Simulation summary

| compound | symmetry | functional | density ρ [g/cc] | E_compound − E_competing phases [meV per atom] | E_coh [eV per atom] |
|---|---|---|---|---|---|
| BiCsMoSe₅ | P2₁ | r²SCAN | 5.42 | 64 | 3.34 |